When wurtzite GaN doped with 25% Sc on the cation sites (film orientation (0001), 0% biaxial strain, Ga36Sc12N48 simulation cell, one quasi-random structure) is calculated with r²SCAN+rVV10, the mass density ρ is 5.366 g/cc, the effective polar phonon frequency normal to the c axis is 544 cm^-1 and the effective frequency of polar phonons polarized along c is 481 cm^-1.
When the aqueous cleavage of the Si-F bond of Si(OSiH3)(OH)2-F (a cluster model of fluorinated SiO2) by OH⁻ (associative attack at 1 molar etchant, with 3 more water molecules included explicitly) is calculated with ωB97M-V/SMD//B3LYP-D4 (remark: this method missed its lab check), the effective activation Gibbs energy at 25 °C (maximum rise above the lowest preceding minimum, reactants included) is 50.1 kJ mol⁻¹, the log₁₀(k_TST/s⁻¹) per bond (25 °C, [etchant] = 1 M) is 4.0 and the dilute-limit log k at 25 °C (k = second-order Eyring rate constant per bond in M⁻¹ s⁻¹) is 8.4.
When the Cl_i defect in cubic Pt (platinum) in Fm-3m (HCl/H2 atmosphere at 1 bar per gas, in the absence of compound formation) is calculated with r²SCAN+rVV10 on rescaled r²SCAN geometries (remark: not checked against measurements; run without spin, though r2SCAN would give the crystal moments; the small cell strains the interstitial, raising its energy), the log₁₀ solubility of Cl (Cl/host atomic ratio) at 100 °C is -89.5, the log₁₀ solubility of Cl (Cl/host atomic ratio) at 400 °C is -52.0 and the log₁₀ solubility of Cl (Cl/host atomic ratio) at 800 °C is -34.5.
We ran DFT-LDA on wurtzite Zn0.67Mg0.33O doped with La (12.5% of cation sites), charge-compensated by cation vacancies (6.25% of cation sites) (0 GPa, Zn23Mg16La6O48 quasirandom supercell, single configuration) (remark: not checked against measurements) and found that its longitudinal wave velocity along the c axis at constant electric displacement is 5.93 km s⁻¹.
We ran PBEsol on rescaled r²SCAN geometries (VASP) on Sn on Si's site at the extrinsic stacking fault on (111) in Si in Fd-3m (charge 0) (remark: not checked against measurements) and found that its ΔE_seg (site adjacent to the fault plane, nearest position, negative = segregation favored) is -0.009 eV and its E_seg at the most stable site near the fault, negative for binding is -0.048 eV.
When Ge–Sn bond oxidation in GeH2(OH)-SnH3 (GeSn cluster model) by aqueous H2O2 (oxidation in a single elementary step, 1 molar etchant, 3 more waters included explicitly) is calculated with r²SCAN-D4/SMD//B3LYP-D4 (remark: this method missed its lab check; B3LYP-D4 and ωB97M-V disagree, so the saddle may be misplaced), the effective activation Gibbs energy at 25 °C (maximum rise above the lowest preceding minimum, reactants included) is 81.5 kJ mol⁻¹ and the log₁₀(k_TST/s⁻¹) per bond (25 °C, [etchant] = 1 M) is -1.5.
When the reaction N-H* + ZrCp(NMe2)3 → N-Zr(C5H5)(NMe2)2* + HNMe2 (first ligand exchange) on β-Si3N4 (0001) surface with NH2 and NH densities of 6.0 and 6.0 nm⁻², respectively (1.50 nm² surface cell) is calculated with rev-vdW-DF2//r²SCAN+rVV10 (remark: not checked against measurements), the pre-reaction adsorption energy, negative when bound is -0.79 eV, the overall reaction energy, from separated reactants to separated products is -0.32 eV, the best-site reaction energy including product desorption, from separated reactants to separated products (best of the sites found) is -0.37 eV and the energy of reaction from isolated reactants to adsorbed products, before any product desorbs is 0.14 eV.
When the reaction Ta(CH3O)5(g) + 4 [AlCl3]2(g) + 7 H2(g) → Al3Ta(s) + 5 Al(CH3O)Cl2(g) + 14 HCl(g) is calculated with optB88-vdW//rev-vdW-DF2 (remark: this method missed its lab check, putting depositions too far uphill), the ΔE_elec of reaction is 18.92 eV, the ΔG at 200 °C with each gas at 1 bar is 13.36 eV, the ΔG at 300 °C with each gas at 1 bar is 12.23 eV and the ΔG at 400 °C with each gas at 1 bar is 11.13 eV.
We ran r²SCAN+rVV10 on a single Ru adatom on 1 ML pseudomorphic Pt/Ir(111) (remark: not checked against measurements; the added element's arrangement is assumed) and found that its adatom migration barrier for hopping in the most favorable direction is 0.150 eV.
When the reaction Hf(NMe2)4 → Hf(NMe2)3* + NMe2* (Hf(NMe2)4 = tetrakis(dimethylamido)hafnium) at a full inhibitor layer of butyl(dimethylamino)dimethylsilane (bound by SiMe2(nBu)(NMe2) → SiC8H20N* + ½ H2; 1.3 per nm²) on clean (111) facet of Cu (lateral cell area 1.48 nm², under 10 Pa of gas) is calculated with transition-state theory on rev-vdW-DF2//r²SCAN+rVV10 (remark: not checked against measurements; an unconfirmed saddle; the inhibitors move aside, over an unknown barrier; the product can fall back, so it assumes a further step that takes 1 s; with estimated vibrations), the base-10 logarithm of the per-site net rate in s⁻¹ at 150 °C, assuming no competing reactions is -26.1, the base-10 logarithm of the per-site net rate in s⁻¹ at 250 °C, assuming no competing reactions is -24.6 and the base-10 logarithm of the per-site net rate in s⁻¹ at 350 °C, assuming no competing reactions is -23.6.
When the third intermediate in the aqueous cleavage of the Si-O bond of Si(OH)3-OAs(OH)2 (a cluster model of arsenic-doped oxide) by HF with H3O⁺ (3 further explicit waters, etchant at 1 mol/L, its parts already together, associative path; at this point: adduct) is calculated with B3LYP-D4/C-PCM, the distance between the central Si and the leaving O is 1.870 Å, the length of the new Si-F bond is 1.688 Å and the ∠(new ligand–central atom–leaving group) is 178 degrees.
We ran r²SCAN-D4//PBE0-D3(BJ) on the gas-phase reaction Nb(NtBu)Cl3 → Nb(NtBu)Cl2 + Cl (remark: not checked against measurements) and found that its BDE_298 is 454.8 kJ mol⁻¹.
We ran r²SCAN+rVV10 on a regular In-O bond near the interface of amorphous SiO2 on amorphous InGaZnO4 (model 2) (0.4 Å into the amorphous SiO2 from interface 1, total charge 0, reaction: In-O + HF → In-F + H-O) (remark: one path at one site in one model; the bonds that change differ from those named; the end is hardly a minimum; not checked against measurements) and found that its E_FS − E(site⁰) − E(HF, gas) is 0.85 eV.
When filled Re3B-type V3PN ((001) surface orientation, in-plane transport direction orthogonal to [100], no grain boundaries, purely diffuse surface scattering) is calculated with r²SCAN + a Boltzmann size-effect model (remark: not checked against measurements; its bulk resistivity comes from a calculation that missed its lab check; the mean free path is too short for Boltzmann transport to be reliable), the resistivity of a 5 nm wide square wire at 295 K is 135 micro-ohm cm, the resistivity of a 10 nm wide square wire at 295 K is 113 micro-ohm cm and the resistivity of a 20 nm wide square wire at 295 K is 103 micro-ohm cm.
We ran DD-RSH-CAM on B on Se's site in cristobalite-like GeSe2 in I-42d and found that its transition level (1-/3-) above E_v is 2.31 eV and its transition level (1-/3-) below E_c is 0.57 eV.
When the reaction OH* + iPrOH → OiPr* + H2O (iPrOH = isopropanol) on amorphous Al2O3 with 7.2×10¹⁴ OH/cm² (lateral cell area 1.11 nm², under 10 Pa of gas) is calculated with transition-state theory on ωB97M-V//r²SCAN+rVV10 (remark: r2SCAN+rVV10 missed its lab check on sticking probabilities; one patch of a glass that a learned potential made; the slab has a lower form), the base-10 logarithm of the per-site net rate in s⁻¹ at 150 °C, assuming no competing reactions is 0.4, the base-10 logarithm of the per-site net rate in s⁻¹ at 250 °C, assuming no competing reactions is 0.9, the base-10 logarithm of the per-site net rate in s⁻¹ at 350 °C, assuming no competing reactions is 0.6 and the base-10 logarithm of the per-site net rate in s⁻¹ at 450 °C, assuming no competing reactions is 0.5.